Compound, Space group, Functional, G [GPa], Modulus of elasticity in tension [GPa]
tetragonal NiCoO2, P4/mmm, r2SCAN+U, 93, 241
rhombohedral LiBe3NOF8, R3, r2SCAN+D3, 7, 17
tetragonal zirconium silicon telluride, P4/nmm, r2SCAN+rVV10, 43, 102
monoclinic Li2CrO3, C2/m, r²SCAN, 94, 228